rigid-ion Morse (force field) run on monoclinic zirconium oxide (No. 14), (001) in-plane biaxial strain of -2% finished: strain energy = 15.49 meV atom⁻¹, avg. in-plane stress (+ = tension) = -9.552 GPa
HSE run on antiperovskite Ca3SnO (Pm-3m), +4.5% shear strain between [001] and [110] finished: calculated bandgap energy = 0.2 eV